r2SCAN+rVV10//rev-vdW-DF2 predicts that the reaction N(CH3)3* → CH3N(CH2)CH3* + H* on Ru(0001) (remark: the same calculation in rev-vdW-DF2 missed its lab check) has a barrier height from the adsorbed reactant to the transition state of 0.66 eV and an energy of the activated complex relative to the reactant in the gas phase of -0.90 eV.

rev-vdW-DF2 predicts that *CH3Cl → *CH3 + *Cl over Rh(211) (remark: this method missed its lab check) has a barrier height from the adsorbed reactant to the transition state of 0.52 eV and an energy of the activated complex relative to the reactant in the gas phase of -0.35 eV.

r2SCAN+rVV10//rev-vdW-DF2 gives *CH2C → *CHC + *H over Mo(110) (remark: the same calculation in rev-vdW-DF2 missed its lab check; the saddle is mainly another motion than the bond's breaking) a barrier height from the adsorbed reactant to the transition state of 0.08 eV.

RPBE//rev-vdW-DF2 gives the reaction Cu(hfac)2* → Cu(hfac)* + hfac* on Al-terminated θ-CuAl2(001) precovered with 2.7 C2H5 per nm² (1.83 nm² cell, hfac: hexafluoroacetylacetonate) (remark: the surface itself rearranges; it may split as it lands; DFT didn't follow the whole path) a barrier height from the adsorbed reactant to the transition state of 0.26 eV.